First-principles data

compound	symmetry	theory	result
CaAu3Ga	Pa-3	r2SCAN	absorption cross section per unit volume of a small sphere in water from 400 to 700 nm 20 μm²/μm³; absorption cross section per unit volume of a small sphere in water from 700 to 1350 nm 3.2 μm²/μm³
Sc6PuO12	R-3	r2SCAN+U	spin splitting between the valence band edges 0.56 eV; fully spin-polarised energy range at the bottom of the conduction band 0.67 eV
Mg2Ir2B	Immm	r2SCAN	shortest Ir–B distance 2.07 Å; shortest Mg–Ir distance 2.76 Å
KRuAsO6	P312	r2SCAN shifted to the HSE06 gap	refractive index in the long-wavelength limit 2.43; high-frequency relative permittivity 5.91; optical constant n at 589 nm 2.51; zero-frequency electronic birefringence Δn(0) 0.568; double refraction for 589 nm light 0.598; direct absorption onset at α = 1 μm⁻¹ 1.62 eV
Pt2MnAl	P4/mmm	r2SCAN	largest sphere-integrated spin magnetisation 4.10 Bohr magnetons
Pd7GaAs2Te2	I4/mmm	r2SCAN	interband contribution to ε2 at 0.5 eV 31; interband contribution to ε2 at 0.75 eV 36; interband contribution to ε2 at 1 eV 50; interband contribution to ε2 at 1.25 eV 46; interband contribution to ε2 at 1.5 eV 37; interband contribution to ε2 at 2 eV 23
LaY2Ag6	P6/mmm	r2SCAN	modulus of elasticity in shear 18.3 GPa; Young modulus 50.3 GPa; Poisson's ratio 0.38; density 7.79 g/cm³; inverse volume compressibility 61.2 GPa; universal elastic anisotropy (AU) 0.56
Ti2RuPd	P4/mmm	r2SCAN	avg. Bader charge (Ti) 1.42 e; avg. Bader charge (Ru) -1.52 e; avg. Bader charge (Pd) -1.32 e